First-principles data

r2SCAN+rVV10 run on amorphous Si3N4 with 4.3×10¹⁴ cm⁻² NH2 and 4.3×10¹⁴ cm⁻² NH, full inhibitor layer of butanal (bound by butanal → C4H8O*, opening a bond of the surface), in-plane cell area 1.16 nm², areal density of 0.9 molecules/nm² (remark: one more molecule would fit; one patch of a glass that a learned potential made; the slab has a lower form; this layer may not form) finished: fraction of the surface covered by the molecules' van der Waals spheres = 0.18, diameter of the widest opening = 9.6 Å, mean height of the molecules' top atoms above the surface = 5.4 Å
r2SCAN on r2SCAN+rVV10 geometries run on (100)-oriented Si0.5Ge0.5 in the 2×1 dimer reconstruction with one chemisorbed H at every dimer atom, O atom (in C3H7O2; bonded to H and C) of reacted EtCOOH (turned into C3H7O2 (with H from the slab, on Si)), adsorbate coverage of 0.82 per nm² (remark: one random arrangement of the alloy; other products may be lower) finished: Bader charge of O (ground state) = -1.18 e, Bader charge of O (with the core hole, counting its charge) = -0.77 e, adsorbate's gain of Bader electrons with the core hole (which overstates the charge transfer) = 0.13
r2SCAN with a full core hole run on amorphous oxide with a metal composition of In:Ga:Zn = 5:1:6, O atom (neighbours Zn at 1.96 Å (which has 5 O), Zn at 2.05 Å (4 O), In at 2.16 Å (6 O), In at 2.24 Å (5 O)), defect-free, melt-quenched sample 1, broadened by 1 eV, energy scale aligned to the experimental peak of ZnO (remark: not checked against measurements; a learned potential made the glass) finished: peak cross-section of the O K-edge absorption (1st of 3 peaks) = 0.93 Mb, peak cross-section of the O K-edge absorption (2nd of 3 peaks) = 0.96 Mb, peak cross-section of the O K-edge absorption (3rd of 3 peaks) = 0.40 Mb
r2SCAN on r2SCAN+rVV10 geometries run on bare monoclinic HfO2(-111), reacted B2H6 (rearranged), coverage 0.76 per nm² (remark: other products may be lower) finished: shift of the vacuum level by the adsorbate (relative to the adsorbate-free surface) = 0.28 eV
ωB97X-D3(BJ) run on the product complex of the gas-phase reaction RuCp2 + SiF(OSiH3)3 → RuCpF + Si(OSiH3)3(cyclo[CHCHCHCHCH]), singlet; second reactant: a molecular model of a fluoride; surface modeled: silica finished: Si-C distance (bond that the reaction forms) = 1.89 Å, Si-C Mayer bond order (bond that the reaction forms) = 0.96
HSE06 run on zircon (ZrSiO4), O vacancy defect (VO), charge -1, spin 1/2, about Cs symmetry, nucleus: Zr with 7 O at 2.11 to 2.29 Å, 3.56 Å from the atom with the most spin (remark: hardly checked against measurements for such a metal; much of the isotropic part may be the PAW potential's error; the isotropic part is numerically unsure by about 3 MHz; the orbital term is left out, and may be large; the isotropic part lacks core polarization) finished: isotropic ⁹¹Zr hyperfine coupling a = 5.21 MHz
r2SCAN-D4//ωB97X-D3(BJ) run on gas-phase proton-transfer reaction RhH(CO)4 + HI → RhI(CO)4 + H2 (remark: the same calculation in ωB97M-V missed its lab check on activation energies) finished: activation enthalpy at 298 K (from separated reactants, singlet path) = 99.1 kJ/mol
DD-PBE0 + transition-state theory with r2SCAN prefactors run on V_O in amorphous In-Ga-Zn-O (In:Ga:Zn = 3:2:1 at. ratio), 174-atom model no. 3 (remark: a learned potential made the glass; not checked against measurements; corrected for the glass's own relaxation) finished: activation energy of the defect's diffusivity (charge +2, 100 to 400 °C) = 1.13 eV, log10 of the diffusivity's Arrhenius prefactor in cm²/s (charge +2, 100 to 400 °C) = -2.3
DD-RSH-CAM run on ζ-Nb2O5, C interstitial (C_i) (remark: a lower state may be missing; this method missed its lab check) finished: transition level above valence band (+4/+3) = 3.90 eV, transition level below conduction band (+4/+3) = 1.07 eV, transition level above valence band (+3/0) = 4.28 eV, transition level below conduction band (+3/0) = 0.68 eV
r2SCAN on r2SCAN+rVV10 geometries run on Ir(111) with a quarter monolayer of O adsorbed at fcc hollows in a (2×2) pattern, surface Ir atom (bonded to 9 Ir, and to C of the adsorbate; 1.0 Å below the adsorbate-free surface's top heavy atom) beside intact adsorbed CF2, adsorbate coverage of 0.98 per nm² (remark: at best metastable, as a reacted form is lower) finished: Bader charge of Ir (ground state) = 0.11 e, Bader charge of Ir (with the core hole, counting its charge) = -0.06 e
HSE06 run on rutile GeO2 in P42/mnm, F on O's site next to a vacancy of O, in its lowest form at each charge (remark: the pair may not be bound; its two charges lie on unlike sites or axes; not checked against measurements) finished: transition level above valence band (+3/+1) = 2.17 eV, pressure coefficient of the transition level's height above the valence band (+3/+1) = -8 meV/GPa, pressure coefficient of the transition level's depth below the conduction band (+3/+1) = 60 meV/GPa
r2SCAN+rVV10 run on a 5-layer stack of WS2 in AbA CaC BcB CbC BaB stacking, sites lettered from the bottom, anions in capitals (remark: not checked against measurements) finished: valence band maximum relative to the vacuum above (at Γ) = -5.348 eV, share of the valence band maximum on layer 1 from the bottom = 13 %, share of the valence band maximum on layer 2 from the bottom = 38 %, share of the valence band maximum on layer 3 from the bottom = 31 %, share of the valence band maximum on layer 4 from the bottom = 15 %, share of the valence band maximum on layer 5 from the bottom = 4 %
PBE0-D3(BJ)//ωB97X-D3(BJ) run on dissociative electron capture by gaseous SnH2Cl2 to give SnHCl2⁻ and atomic hydrogen (remark: not checked against measurements) finished: thermochemical threshold energy at 0 K = -0.26 eV
DD-r2SCAN run on CaF2 in Fm-3m, vacancy of F, in its lowest form at each charge (remark: not checked against measurements) finished: transition level above valence band (0/-1) = 11.14 eV, pressure coefficient of the transition level's height above the valence band (0/-1) = 49 meV/GPa, pressure coefficient of the transition level's depth below the conduction band (0/-1) = 22 meV/GPa
transition-state theory on r2SCAN+rVV10 run on clean TiN(100) surface, MoO2Cl2 adsorbed on a full inhibitor layer of diethyl sulfide (bound by Et2S → C2H5S* + C2H5*; 2.2 per nm²), less one molecule per cell,, 1.78 nm² periodic slab model (remark: not checked against measurements; with estimated vibrations) finished: Arrhenius activation energy of molecular desorption (400 °C) = 4.46 eV, log10 of the prefactor of molecular desorption in s⁻¹ (400 °C) = 19.1, log10 of the rate constant of molecular desorption in s⁻¹ (250 °C) = -23.9, log10 of the rate constant of molecular desorption in s⁻¹ (400 °C) = -14.3, log10 of the rate constant of molecular desorption in s⁻¹ (550 °C) = -8.2
scalar-relativistic LDA run on two-atom system of uncharged C and Rb in free space, lowest state found, impact parameter b = 0, vs. Ecm (remark: not checked against measurements) finished: distance of closest approach (at 1 eV) = 1.699 Å, distance of closest approach (at 3 eV) = 1.531 Å, distance of closest approach (at 10 eV) = 1.296 Å, distance of closest approach (at 30 eV) = 1.071 Å, distance of closest approach (at 100 eV) = 0.826 Å, distance of closest approach (at 300 eV) = 0.596 Å
PBE0-D3(BJ)/SMD//B3LYP-D4 with no outer waters run on complexation equilibrium [Mn(H2O)6]²⁺ + C6H4N3⁻ ⇌ [Mn(C6H4N3)(H2O)5]⁺ + H2O in water, ligand, in any protonation state: benzotriazole (remark: the same calculation in ωB97M-V/SMD missed its lab check; the method's mean absolute error on like measurements is 8.8 log units; a structure keeps a stray imaginary mode) finished: log10 of the binding constant at 25 °C = 6.9
PBE0-D3(BJ)/SMD//B3LYP-D4 run on aqueous cleavage of the Si-Si bond of SiH(OSiH3)(SiH3)-SiH3 (a cluster model of silicon's native oxide) by HF, 1 M etchant, 3 more waters treated explicitly, associative channel (remark: this method missed its lab check) finished: Gibbs energy of the reactant complex relative to the separated reactants (25 °C) = 29.1 kJ/mol, Gibbs energy of the first transition state relative to the separated reactants (Si-F forms and 2 H transfers, 25 °C) = 55.7 kJ/mol, Gibbs energy of the intermediate relative to the separated reactants (adduct, 25 °C) = 46.3 kJ/mol, Gibbs energy of the second transition state relative to the separated reactants (Si-Si breaks and 2 H transfers, 25 °C) = 90.0 kJ/mol, Gibbs energy of the product complex relative to the separated reactants (25 °C) = -51.9 kJ/mol
PBE0-D3(BJ) run on gas-phase reaction NbCl4(SMe) → NbCl4 + SMe (remark: not checked against measurements) finished: bond dissociation enthalpy at 298 K = 199.8 kJ/mol, reaction entropy at 298 K and 1 bar = 175 J/(mol K)
rev-vdW-DF2 run on Si(001)-2×1 with all other surface sites capped by H, band of the antisymmetric deformation of GeH3 bonded to Ge (4 modes per cell) at the reacting site after the step Ge2H6(g) → GeH3* + GeH3* (at the two atoms of one dimer (bare Ge and bare Ge)), slab model with a cell area of 2.4 nm² (remark: not checked against measurements; the product may have lower forms) finished: infrared intensity (per cell, field normal to the surface) = 5.2 km/mol
r2SCAN+SOC run on Ag8Ca3 in Im-3m, no. 229, geometry optimized at the r²SCAN level finished: product ρλ of resistivity and mean free path (constant mean free path) = 20.8 ×10⁻¹⁶ Ω m²
HSE06 run on wurtzite GaN in P63mc, no. 186, Ga self-interstitial (Ga_i), charge +2, spin 1/2, about C3v symmetry, nucleus: N with 4 Ga at 1.95 to 1.97 Å, 2.73 Å from the atom with the most spin, mean of 3 alike finished: principal ¹⁴N hyperfine value (smallest in size) = 30.3 MHz, principal ¹⁴N hyperfine value (middle in size) = 30.3 MHz, principal ¹⁴N hyperfine value (largest in size) = 41.9 MHz, core-polarization part of the isotropic ¹⁴N hyperfine coupling = -3.25 MHz
LAK on r2SCAN geometries run on amorphous oxide with a metal composition of In:Ga:Zn = 1:4:1, O atom (bonded to 3 Ga; 2.63 Å from the defect) at interstitial H (charge -1; as a hydroxyl; nearest metals Ga at 2.4 Å, Zn at 2.5 Å, Zn at 2.5 Å, Ga at 2.8 Å and In at 3.0 Å) (remark: such values missed their lab check; a learned potential made the glass; it may ionize in a larger cell; metals trap two of the electrons, and in HSE06 such forms are almost never as stable as charge +1) finished: quadrupole coupling C_Q of ¹⁷O = 4.43 MHz
HSE06 run on N-decorated O vacancy near the interface of amorphous HfO2 on amorphous In2O3, d_int = 0.0 Å (in a-HfO2, from interface #1) (remark: one site in one model) finished: net spin moment (charge state +3) = 0.00 μB, length of the N atom's shortest bond, to O (charge state +3) = 1.394 Å, intrinsic atomic orbital (IAO) charge of the N atom (charge state +3) = -0.15 e
LAK on r2SCAN geometries run on amorphous InGaZnO4, O atom (bonded to 2 Ga and 1 Zn; 3.94 Å from the defect) at interstitial H (charge -1; as a hydroxyl; nearest metals Ga at 2.4 Å, In at 2.5 Å, In at 2.7 Å, In at 2.9 Å and In at 3.1 Å) (remark: such values missed their lab check; a learned potential made the glass; metals trap two of the electrons, and in HSE06 such forms are almost never as stable as charge +1; includes a lasting rearrangement of the glass) finished: quadrupole coupling C_Q of ¹⁷O = 5.28 MHz
PBEsol on HSE06 geometries run on α-quartz SiO2, C–vacancy complex (CSi–VO), charge -1, spin 1/2, about C1 symmetry, nucleus: Si with 4 O at 1.60 to 1.64 Å, 2.78 Å from the atom with the most spin (remark: the isotropic part lacks core polarization) finished: isotropic ²⁹Si hyperfine coupling a = -66.6 MHz, axial ²⁹Si hyperfine coupling b (A∥ = a + 2b) = -3.79 MHz
r2SCAN on r2SCAN+rVV10 geometries run on bare Mo(110) surface, surface Mo atom (bonded to 14 Mo; 2.1 Å below the surface's top heavy atom; one of 16 alike) finished: Bader charge of Mo (ground state) = 0.07 e, Bader charge of Mo (with the core hole, counting its charge) = -0.44 e
LAK on r2SCAN geometries run on amorphous InGaO_x (In/Ga = 1/1), In atom (bonded to 5 O at 2.05 to 2.25 Å), pristine, quenched model 1 (remark: such values missed their lab check, which had only other elements; a learned potential made the glass) finished: quadrupole coupling C_Q of ¹¹⁵In = 338 MHz
ωB97X-D3(BJ) run on gaseous GeH3(iBu), name: isobutylgermane finished: zero-point energy = 3.983 eV
harmonic transition-state theory on optB88-vdW//rev-vdW-DF2 run on dissociation of cyclo[CH2CH2CH2CHCHCH]* into chd* and H* on the Ru(10-15) surface, chd: 1,3-cyclohexadiene (remark: the same calculation in rev-vdW-DF2 missed its lab check on barriers) finished: log10 of the forward rate constant in s⁻¹ (200 °C) = 11.2, log10 of the forward rate constant in s⁻¹ (300 °C) = 11.6, log10 of the forward rate constant in s⁻¹ (400 °C) = 11.8, log10 of the backward rate constant in s⁻¹ (300 °C, per site at unit coverages) = 6.8
PBEsol run on bare α-Al2O3(0001), band of the Si-O stretch of O bonded to three Al and Si (mixed with the skeletal bend at Al bonded to six O; symmetric Al-O stretch of O bonded to three Al and Si; one mode per cell) at the reacting site after the step SiMe3(NMe2) → SiMe3* + NMe2*, 1.4 nm² cell (remark: not checked against measurements; the product may have lower forms; less sure, as it couples to atoms that were held; rough, from few k-points) finished: infrared intensity (per cell, summed over both in-plane directions) = 83 km/mol
harmonic transition-state theory on optB88-vdW//rev-vdW-DF2 run on reaction Me-amd* + O* → CH3NC(CH3)NCH2* + OH* on Ni(111), Me-amd: N,N'-dimethylacetamidinate (remark: the same calculation in rev-vdW-DF2 missed its lab check on barriers) finished: log10 of the forward rate constant in s⁻¹ (200 °C, per site at unit coverages) = 0.5, log10 of the forward rate constant in s⁻¹ (300 °C, per site at unit coverages) = 2.5, log10 of the forward rate constant in s⁻¹ (400 °C, per site at unit coverages) = 3.9, log10 of the backward rate constant in s⁻¹ (300 °C, per site at unit coverages) = 2.5